DFT results

crystal & system & theory & remark & result \\
\hline
α-cristobalite SiO$_{2}$(101) with 4.9 Q³ silanols/nm² & C atom (bonded to 3 H and Ga; one of 3 alike) of intact adsorbed GaMe3, surface coverage 0.61 nm⁻² & HSE06 ΔSCF on r2SCAN+rVV10 geometries & not checked against measurements & C 1s core-electron binding energy shift (ΔCEBE) from C attached to 3 H and one Ga in gaseous Me3Ga -0.77 eV \\
clean Ru(0001) & C atom (in C2H6N; bonded to 3 H and N; one of 2 alike) of reacted Sn(NMe2)4 (split into C6H18N3Sn (on Ru) and C2H6N (on Ru)), surface coverage 0.99 nm⁻² & r2SCAN ΔSCF on r2SCAN+rVV10 geometries & not checked against measurements; other products may be lower & ΔBE(C 1s) relative to C bound to 3 H and N in TDMASn vapor after adding the pre-adsorption work function φ -0.70 eV; initial-state contribution to the C 1s core-level shift relative to C bonded to 3 H and N in gas-phase Sn(NMe2)4, after adding the work function of the adsorbate-free surface 1.84 eV; final-state (screening) part of the C 1s shift (relative to C bonded to 3 H and N in gaseous Sn(NMe2)4, after adding the adsorbate-free surface's work function) -2.54 eV \\
amorphous Al2O3 with 7.2 OH per nm² & C atom (bonded to 3 H and C; one of 3 alike) of intact adsorbed AlEt3, coverage 0.90 per nm² & r2SCAN ΔSCF on r2SCAN+rVV10 geometries & not checked against measurements; one small patch, and a learned potential made the glass; the surface is metastable, as it has a lower form & C 1s core-level shift (CLS) referenced to the C atom with 3 H and one C as neighbors in an isolated triethylaluminum (TEA) molecule -1.34 eV; initial-state part of the C 1s shift (relative to C bonded to 3 H and C in gaseous AlEt3) -0.35 eV; final-state (screening) part of the C 1s shift (relative to C bonded to 3 H and C in gaseous AlEt3) -0.99 eV \\
hydroxylated monoclinic ZrO2(-111), with 4.5 bridging OH per nm² & C atom (in C9H24N3Zr; bonded to 3 H and N; one of 3 alike) of the adsorbed product of the step O-H* + Zr(NEtMe)4 → O-Zr(NEtMe)3* + HNEtMe, coverage 0.75 per nm² & HSE06 ΔSCF on r2SCAN+rVV10 geometries & not checked against measurements; the product may have lower forms & C 1s CLS vs. C bonded to 3 H and N in gaseous tetrakis(ethylmethylamido)zirconium(IV) -0.77 eV \\
non-crystalline HfO$_{2}$ carrying 6.7 OH per nm² of surface & C atom (bonded to H and 2 O) of intact adsorbed HCOOH, surface coverage 0.84 nm⁻² & PBEsol ΔSCF on r2SCAN+rVV10 geometries & not checked against measurements; one small patch, and a learned potential made the glass; at best metastable, as a reacted form is lower; less sure, as electrons probably drifted into a level that the hole pulls down & C 1s core-level shift relative to C bonded to H and 2 O in gas-phase HCOOH -2.19 eV \\
pristine TiN (100) facet & C atom (bonded to 3 H and C) of intact adsorbed SiMe3(OEt), surface coverage 0.86 nm⁻² & RPBE ΔSCF on r2SCAN+rVV10 geometries & not checked against measurements; the hole is probably overscreened in this small cell & core-level C 1s binding-energy shift (relative to C bonded to 3 H and C in gaseous SiMe3(OEt), after adding the adsorbate-free surface's work function) -1.53 eV \\
silicon (100) surface in the 2×1 reconstruction with one hydrogen atom bonded to each dimer atom & C atom (in C3H9HfO3; bonded to 3 H and O; one of 3 alike) of the adsorbed product of the step Si-H* + Hf(OMe)4 → Si-Hf(OMe)3* + MeOH, surface coverage 0.85 nm⁻² & HSE06 ΔSCF on r2SCAN+rVV10 geometries & not checked against measurements; the product may have lower forms & C 1s binding energy shift relative to C bonded to 3 H and O in gas-phase Hf(OMe)4 -0.40 eV \\
bare Mo(110) & C atom (in CH3N; bonded to 3 H and N) of the adsorbed product of the step NMe2* → NMe* + CH3* (earlier: NMe2 is adsorbed alone), coverage 0.89 per nm² & r2SCAN ΔSCF on r2SCAN+rVV10 geometries & not checked against measurements; the product may have lower forms & core-level C 1s binding-energy shift (relative to C bonded to 3 H and N in gaseous HNMe2, after adding the adsorbate-free surface's work function) -1.50 eV; initial-state part of the C 1s shift (relative to C bonded to 3 H and N in gaseous HNMe2, after adding the adsorbate-free surface's work function) 1.19 eV; final-state (screening) part of the C 1s shift (relative to C bonded to 3 H and N in gaseous HNMe2, after adding the adsorbate-free surface's work function) -2.69 eV \\
pristine AlN (10$\bar{1}$0) facet & C atom (in CH3In; bonded to 3 H and In) of reacted InMe3 (split into CH3In (on N) and 2 × CH3 (on Al)), surface coverage 1.08 nm⁻² & HSE06 ΔSCF on r2SCAN+rVV10 geometries & not checked against measurements; other products may be lower & C 1s binding energy shift with respect to C bound to 3 H and one In in gaseous trimethylindium 0.15 eV \\
β-Si$_{3}$N$_{4}$(0001) slab terminated by 6.0 NH$_{2}$ and 6.0 NH per square nanometer of surface & C atom (in C8H24N4Ta; bonded to 3 H and N; one of 8 alike) of the adsorbed product of the step N-H* + Ta(NMe2)5 → N-Ta(NMe2)4* + HNMe2, surface coverage 0.67 nm⁻² & r2SCAN ΔSCF on r2SCAN+rVV10 geometries & not checked against measurements; the product may have lower forms & core-level C 1s binding-energy shift (relative to C bonded to 3 H and N in gaseous Ta(NMe2)5) -1.23 eV; initial-state part of the C 1s shift (relative to C bonded to 3 H and N in gaseous Ta(NMe2)5) -0.42 eV; final-state (screening) part of the C 1s shift (relative to C bonded to 3 H and N in gaseous Ta(NMe2)5) -0.81 eV \\